{"compound": "A15 IrV3(321) slab", "method": "r²SCAN+rVV10", "vacuum work function [eV]": 4.27}
{"compound": "A15 triniobium aluminide(321) slab", "method": "r²SCAN+rVV10", "vacuum work function [eV]": 3.86}
{"compound": "ScPd3Sn", "space_group": "Cmcm", "system": "(001) surface", "method": "DFT-r2SCAN", "vacuum work function [eV]": 4.27}
{"compound": "B2 RhSc(221) slab", "method": "r²SCAN+rVV10", "vacuum work function [eV]": 3.50}
{"compound": "Hf2CdN3(203) slab", "space_group": "#62", "method": "DFT-r2SCAN", "vacuum work function [eV]": 2.94}
{"compound": "AgCuLi4Ge2(10-14) slab", "space_group": "#166", "method": "r²SCAN+rVV10", "vacuum work function [eV]": 2.69}
{"compound": "TlDy(211) slab", "space_group": "#221", "method": "DFT-r2SCAN", "vacuum work function [eV]": 3.31}
{"compound": "Hf6C(10-10) slab", "space_group": "#162", "method": "DFT (LDA)", "vacuum work function [eV]": 3.44}
{"compound": "Ni4Fe3(107) slab", "space_group": "#139", "method": "DFT-r2SCAN", "vacuum work function [eV]": 4.79}
{"compound": "fcc titanium(100) slab", "method": "DFT-r2SCAN", "vacuum work function [eV]": 4.01, "expt.": "Ti (phase not stated): work function = 4.16 eV (thermal work function, thermionic)"}
{"compound": "Mo3CoB3", "space_group": "Cmcm", "system": "(130) surface, no spin", "method": "DFT-r2SCAN", "vacuum work function [eV]": 4.78}
{"compound": "Ru2VIn", "space_group": "P4/mmm", "system": "(102) surface", "method": "DFT-r2SCAN", "vacuum work function [eV]": 4.72}
{"compound": "Pr3Al4Si6", "space_group": "P-3m1", "system": "(10-12) surface", "method": "DFT-r2SCAN", "vacuum work function [eV]": 3.68}
{"compound": "Ir5Y2B4(133) slab", "space_group": "#69", "method": "DFT-r2SCAN", "vacuum work function [eV]": 4.31}
{"compound": "La2Al2Sn", "space_group": "P4/mbm", "system": "(100) surface", "method": "DFT-r2SCAN", "vacuum work function [eV]": 3.04}
{"compound": "In5Se(11-2) slab", "space_group": "#12", "method": "DFT-r2SCAN", "vacuum work function [eV]": 4.02}
{"compound": "Pd13B2(011) slab", "space_group": "#2", "method": "DFT-r2SCAN", "vacuum work function [eV]": 4.60}
{"compound": "hcp hafnium(10-13) slab", "method": "DFT-r2SCAN", "vacuum work function [eV]": 3.49, "expt.": "Hf (hcp, P63/mmc): work function = 3.9 eV (photoemission)"}
{"compound": "GaNiSi(110) slab", "space_group": "#216", "system": "spin polarisation off", "method": "DFT-r2SCAN", "vacuum work function [eV]": 4.84}
{"compound": "HgPbAg2Se2S2(201) slab", "space_group": "#5", "method": "r²SCAN+rVV10", "vacuum work function [eV]": 5.28}
{"compound": "V6MnGa", "space_group": "Pm-3", "system": "(312) surface", "method": "DFT-r2SCAN", "vacuum work function [eV]": 3.89}
{"compound": "OsGe2", "space_group": "C2/m", "system": "(10-1) surface", "method": "DFT-r2SCAN", "vacuum work function [eV]": 4.68}
{"compound": "CuGe2As3", "space_group": "Cc", "system": "(010) surface", "method": "r²SCAN+rVV10", "vacuum work function [eV]": 4.79}
{"compound": "Nb3Cu2", "space_group": "I4/mmm", "system": "(105) surface", "method": "DFT-r2SCAN", "vacuum work function [eV]": 4.38}